Computed values

crystal	space group	system	functional	ionization potential (IP) [eV]
SrCuTaS4(010) surface	P21/m, #11	8.3 Å thin film	HSE06 hybrid DFT	6.41
Mg2ZnO3	-	(001) surface slab, t_film ≈ 13 Å, surface ∥ parent {100}_cubic	HSE12s	5.93